Computed values

When the reaction Si(CH3)2(N(C(CH3)(NCH3))(CH3))* → Si(CH3)(N(C(CH3)(NCH3))(CH3))* + CH3* on Ru(0001) is calculated with RPBE//rev-vdW-DF2, the barrier height from the adsorbed reactant to the transition state is 0.34 eV.

We ran PBEsol on polar orthorhombic (Pca21) Hf0.5Zr0.5O2 with Ge on 3.12% of the cation sites (stress-free, one quasi-random Zr16Hf15GeO64 cell, uniform polarization reversal through the tetragonal structure) (remark: not checked against measurements) and found that its ferroelectric switching energy barrier is 37.7 meV per formula unit, its total energy change on polarization reversal with the dopant configuration frozen is -0.3 meV per formula unit and its spontaneous polarization P$_s$ (half the switched charge along c) is 50.5 μC cm⁻².

When Y$_2$BiO$_2$ (space group I4/mmm) (r2SCAN-relaxed structure) is calculated with PBEsol + Boltzmann transport with a constant relaxation time (remark: the same calculation in r2SCAN missed its lab check on Hall coefficients for a constant mean free path; may not be converged; so anisotropic that a polycrystal's value can lie far from the mean; numerically unsure, as it hardly conducts in one direction), the ordinary low-field Hall coefficient R$_H$ for B ∥ a at 295 K (negative for electrons) is -1.65 ×10⁻¹⁰ m³/C, the 295 K low-field ordinary Hall coefficient (B along c, electrons negative, holes positive) is 0.665 ×10⁻¹⁰ m³/C and the directional mean of the ordinary Hall coefficient for ω$_{cτ}$ ≪ 1 at 295 K (R$_H$ < 0 for electrons) is -0.875 ×10⁻¹⁰ m³/C.

When a (111) superlattice of perovskite SrTiO3 and SrSnO3 (1 and 1 cation planes in turn, stress-free, space group P21/c, pseudocubic axes a ≤ b ≤ c, single domain at 0 K and fixed strain) is calculated with LDA (remark: the same calculation in r2SCAN+rVV10 missed its lab check; omits the quantum motion that keeps real SrTiO3 non-polar), the isotropic average of the static dielectric tensor is 28.3, the static k value (out of plane) is 26.6, the total (electronic + ionic) dielectric constant along a is 28.1, the static dielectric tensor component ε$_{bb}$ is 28.3 and the static k value in the c direction is 28.3.

We ran r2SCAN-D4//PBE0-D3(BJ) on the gas-phase reaction Si(OiPr)4 + NH3 → Si(NH2)(OiPr)3 + iPrOH (remark: not checked against measurements) and found that its heat of reaction at 298 K (ΔH, negative if exothermic) is 56.7 kJ/mol.

We ran r²SCAN on orthorhombic HfO$_2$ (space group Pbca, antipolar) (in-plane lattice fixed to the polar phase's (101) plane at -2% biaxial strain, most stable orientation of this phase) (remark: not checked against measurements) and found that its min(a$_{pc}$, b$_{pc}$, c$_{pc}$) is 4.929 Å, its second-longest pseudocubic lattice parameter is 5.050 Å and its maximum pseudocubic lattice parameter is 5.224 Å.

We ran r2SCAN+rVV10 on tetragonal (P42/nmc) HfO2 with Al on 12.5% of the cation sites and compensating vacancies on 3.12% of the O sites, with the dopants filling adjacent cation planes in turn, normal to the polar phase's a axis (variable-cell relaxation to zero stress, Hf$_{28}$Al$_4$O$_{62}$ supercell) (remark: not checked against measurements; the tetragonal cell is distorted, and is tetragonal only on average; the cell is held, and may deform if free) and found that its orientationally averaged ε$_∞$ is 4.52.

We ran HISS on a Si dangling bond (backed by two Si and one O) near the interface of Al2O3 on Si(001) (0.6 Å into the Si from interface 1, the upper (001) face of Si against Al2O3, total charge 0, reaction: Si• + H2 → Si-H + H) (remark: one path at one site in one model; the released atom ends up bonded, not free; may include a change elsewhere in the stack; the same calculation in HSE06 missed its lab check) and found that its energy of the initial state with respect to the neutral dangling bond plus free H$_2$ is 0.15 eV, its apparent activation energy relative to the separated neutral dangling bond and gas-phase H$_2$ is 1.04 eV and its reaction energy from isolated reactants to isolated products is 1.00 eV.

We ran r2SCAN+rVV10//rev-vdW-DF2 on Ti(cyclo[CCHCHCHCHCH])(C6H6) adsorbed on N/Ti-terminated TiN(100) (remark: the same calculation in rev-vdW-DF2 missed its lab check) and found that its E$_f$ [reference phases: Ti(s), CH$_4$(g), H$_2$(g)] is 12.94 eV.

We ran HSE06 on a vacancy of La next to a vacancy of O in hexagonal La2O3 (space group P-3m1) (in its lowest form at each charge) (remark: not checked against measurements) and found that its relaxation volume (charge state -1, electron reservoir at the VBM) is 9.4 Å3, its ΔV$_{rel}$ (q = -1, E$_F$ = E$_C$) is 8.5 Å3, its formation energy shift per percent of tensile biaxial (001) strain, q = -1, at E$_F$ = E$_V$ is -72 meV/%, its minimum ∂E$_{form}$/∂ε over orientations, uniaxial tension along [100] with lateral relaxation, charge state -1, Fermi level at E$_v$ is -16 meV/% and its formation energy change per unit tensile strain under [100] uniaxial stress, highest value over orientations, q = -1, E$_F$ at the valence band maximum is -5 meV/%.

When the band of the antisymmetric N-C stretch of CH3 bonded to N (mixed with the rock of CH3 bonded to N; bend of OH bonded to Si; the lower in wavenumber of 2 such; one mode per cell) at the reacting site before the step O-Hf(C5H5)(NMe2)2* → O-HfH(C5H5)(NMe2)* + MeN=CH2 (earlier: HfCp(NMe2)3 binds at O-H and loses NMe2 as HNMe2) on α-cristobalite SiO$_2$(101) surface with 4.9 single silanol groups per nm² (in-plane cell area of 1.6 nm²) is calculated with rev-vdW-DF2 (remark: such values missed their lab check in r2SCAN+rVV10), the ν̃_harm is 1108 cm^-1.

When an O atom (bonded to 3 Ga; 3.37 Å from the defect) at an O vacancy holding one H (charge +1; as H on metal; the missing O was bonded to 3 Ga; nearest metals Ga at 1.8 Å, Ga at 2.0 Å, Ga at 2.3 Å, Ga at 3.1 Å and Ga at 3.2 Å) in amorphous-phase Ga$_2$O$_3$ is calculated with LAK on r2SCAN geometries (remark: such values missed their lab check; a learned potential made the glass), the NQCC C_Q for ¹⁷O is 5.87 MHz.

When Al substituting for Si at the coincidence interface of C54 TiSi2(001) with Si-terminated 3C-SiC(111) (a single solute atom per 0.59 nm², 3:7 in-plane cell ratio, misoriented by 10.7°, SiC strained 1.6%/1%, shortest axis taken as a and longest as c) is calculated with r²SCAN (remark: not checked against measurements; an idealized interface, with no sites tried inside the SiC), the ΔE$_{FS}$ of a substitutional solute, bulk TiSi$_2$ site to TiSi$_2$ fracture surface (negative if bound) is -0.53 eV.

We ran ωB97X-D3(BJ) on gaseous MoCl4(NH2)⁺ (singlet, cation of: amidotetrachloromolybdenum) and found that its center-to-ligand d$_{min}$(Mo–Cl) is 2.177 Å, its maximum centre-to-ligand Mo–Cl distance is 2.219 Å, its Mo–N distance is 1.889 Å, its min ∠Cl-Mo-Cl is 94 degrees, its largest angle subtended at Mo by two Cl atoms is 164 degrees and its minimum Cl-Mo-N angle is 82 degrees.

We ran RPBE//rev-vdW-DF2 on the reaction HN(CH3)2* → N(CH3)2* + H* on Ni-terminated δ-Ni2Si(100) (axes b < a < c) (remark: not checked against measurements) and found that its ΔE$_{rxn}$ (species adsorbed separately) is 0.60 eV.

When the reactant complex of the gas-phase ligand exchange Ni(tmeda)Cl2 + BH3 → NiH(tmeda)Cl + BH2Cl (triplet; tmeda: tetramethylethylenediamine) is calculated with r2SCAN-D4//ωB97X-D3(BJ) (remark: not checked against measurements), the relative enthalpy ΔH at 298 K (isolated reactants taken as zero) is -70.2 kJ/mol.

When tricarbonyl(1,3-cyclohexadiene)ruthenium adsorbed on a-Al$_2$O$_3$ slab with 7.2 surface OH per nm² (A = 1.11 nm² per cell) is calculated with ωB97M-V//r2SCAN+rVV10 (remark: not checked against measurements; one patch of a glass that a learned potential made; the slab has a lower form), the E$_{ads}$ of the molecule (negative = bound) is -0.96 eV.

When a single Al adatom on monolayer MoS$_2$ is calculated with r2SCAN+rVV10, the d$_{min}$(adatom–S) at the saddle point of the lowest-energy hopping path is 2.50 Å, the height above the topmost atom of the clean surface at the saddle point of the lowest-barrier hop is 1.82 Å, the atoms-in-molecules (AIM) charge at the saddle point of the minimum-barrier hop is 1.00 e and the absolute value of the Hirshfeld-projected spin moment on the adatom, easiest-hop TS is 0.03 μB.

When a two-atom system of uncharged B and Cd in free space (lowest state found, head-on (180° c.m. scattering), c.m. energies) is calculated with scalar-relativistic PBE0 (remark: not checked against measurements), the distance of closest approach at 1000 eV is 0.3918 Å and the distance of closest approach at 3000 eV is 0.2491 Å.

We ran r²SCAN on an interstitial oxygen impurity at the (101) twin plane of NiSi (MnP prototype) (solute coverage of 0.99 nm⁻²) (remark: a lower structure may exist) and found that its d$_{min}$(O-Si) is 1.74 Å, its d$_{min}$(O-Ni) is 1.99 Å, its QTAIM (Bader) atomic charge of the O solute is -1.61 e and its change in grain boundary normal expansion with respect to the clean boundary is 0.06 Å.

We ran r²SCAN on Te on Ir's site at the top of the slip by 1/6[11-2] on (111) in Ir (space group Fm-3m) (remark: not checked against measurements) and found that its E$_{seg}$ at the site nearest the fault plane, negative for binding is -0.518 eV and its Δγ per 1% of sites (dilute random solution estimate) is -32.0 mJ/m².

When the reaction [C4H9S]* + MoCp2H2 → H* + [C4H9S]MoH(C5H5)2* (MoCp2H2 = bis(cyclopentadienyl)dihydridomolybdenum) at a full inhibitor layer of butanethiol (bound by BuSH → C4H9S* + ½ H2; 5.9 per nm²), less one molecule per cell, on bare Mo(110) (1.54 nm² cell) is calculated with rev-vdW-DF2//r2SCAN+rVV10 (remark: not checked against measurements), the reaction energy from the separated reactants to the adsorbed products is -0.08 eV and the net reaction energy with reactants and products at infinite separation is 1.64 eV.

We ran CCSD(T)//ωB97X-D3(BJ) on the gas-phase dissociation V(OH)2 → V(OH) + OH (remark: not checked against measurements) and found that its bond dissociation energy at 0 K is 5.42 eV.

We ran LAK on r2SCAN geometries on a Ga atom (bonded to 4 O; 3.81 Å from the defect) at interstitial H (charge -1; as a hydroxyl; nearest metals Ga at 2.3 Å, Zn at 2.8 Å, Ga at 3.0 Å, Ga at 3.1 Å and Ga at 3.1 Å) in gallium zinc oxide (amorphous, 5 Ga per 1 Zn) (remark: such values missed their lab check; a learned potential made the glass; metals trap two of the electrons, and in HSE06 such forms are almost never as stable as charge +1) and found that its ⁷¹Ga quadrupole coupling constant (C_Q) is 12.2 MHz.